Simulation summary

compound; system; method; remark; result
amorphous Si₃N₄ with surface densities of 4.3 NH₂ and 4.3 NH per nm²; "reaction N-H* + MoO2Cl2 → N-MoO2Cl* + HCl at a full inhibitor layer of 1,2,4-triazole (bound by triazole + NH2* → C2H2N3* + NH3; 3.4 per nm²), in-plane cell area 1.16 nm², pressure of the gas 10 Pa"; transition-state theory on ωB97M-V//r2SCAN+rVV10; "not checked against measurements; its edge-sharing tetrahedra may be unusually reactive; one patch of a glass that a learned potential made; other bonds change too; the slab has a lower form; with estimated vibrations"; "log10 of the net rate per site in s⁻¹, ignoring competing reactions (250 °C) -5.3; log10 of the net rate per site in s⁻¹, ignoring competing reactions (400 °C) -4.2; log10 of the net rate per site in s⁻¹, ignoring competing reactions (550 °C) -3.5"
Mo(110) (clean surface); "reaction InMe3 → InMe2* + Me* (InMe3 = trimethylindium) at a full inhibitor layer of aniline (bound by aniline → C6H6N* + ½ H2; 2.6 per nm²), in-plane cell area 1.54 nm², pressure of the gas 10 Pa"; transition-state theory on rev-vdW-DF2//r2SCAN+rVV10; "not checked against measurements; an unconfirmed saddle; its electronic state is in doubt; with estimated vibrations"; log10 of the rate constant of the reaction from the adsorbed state in s⁻¹ (250 °C) -6.9
H abstraction from adsorbed BH₂OC(CH₃)(CHC(CH₃)(O)), giving BHOC(CH₃)(CHC(CH₃)(O))* + H*, on Ni(111); -; rev-vdW-DF2; this method missed its lab check; "activation barrier from the adsorbed reactant 0.05 eV; energy of the transition state relative to the gas-phase reactant -1.40 eV"
FSG (SiOF) with 7 at.% F (modeled as Si₃₆F₈O₆₈); reaction Si-O + H2 → Si-H + H-O of one molecule with one Si-O bond, at one 1.63 Å bond picked for a low product, with the attacked Si bonded to 4 O, and the leaving O to 2 Si at an angle of 123° to the bond, at the transition state; r2SCAN+rVV10; the glass is a bond-switching model; "imaginary wavenumber with the rest of the glass held still 1058 cm-1; distance from the attacked Si to the leaving O 1.95 Å; distance from the attacked Si to the molecule's attacking H 1.66 Å; distance from the molecule's attacking H to the transferred H 0.99 Å; distance from the leaving O to the transferred H 1.24 Å"
α-cristobalite SiO2(101) with 4.9 single silanols per nm²; "reaction O-Hf(NEt2)3* → O-Hf(NEt2)(NEtCHMe)* + HNEt2 (hydrogen transfer between ligands; following O-H* + Hf(NEt2)4 → O-Hf(NEt2)3* + HNEt2; the grafted Hf is bonded to one O and one OH of the surface), 1.63 nm² cell"; RPBE//r2SCAN+rVV10; not checked against measurements; reaction energy (to the separated products, at the best site found) 0.91 eV
a-InGaZnO (In:Ga:Zn = 4:2:3); "O atom (bonded to 1 In, 1 Ga and 1 Zn; 3.17 Å from the defect) at an O vacancy (charge 0; the missing O was bonded to 1 In, 1 Ga and 1 Zn; nearest metals In at 1.4 Å, Zn at 1.9 Å, Zn at 2.7 Å, Ga at 3.1 Å and In at 3.4 Å)"; LAK on r2SCAN geometries; "such values missed their lab check; a learned potential made the glass"; quadrupole coupling C_Q of ¹⁷O 4.04 MHz
Si_Ni antisite 4.0 Å below the Ni/Si-terminated NiSi(111) surface; b < a < c setting; RPBE on rescaled rev-vdW-DF2 geometries; the same calculation in rev-vdW-DF2 missed its lab check on pure metals; substitution energy (Si taken from solid Si, Ni returned to ferromagnetic solid Ni) 2.27 eV
wurtzite AlN co-doped with Be (12.5% of cation sites) and Si (12.5% of cation sites); zero external stress, random alloy modelled by one Al₃₆Be₆Si₆N₄₈ SQS; DFT (PBEsol); -; longitudinal sound speed along c at open circuit 10.71 km/s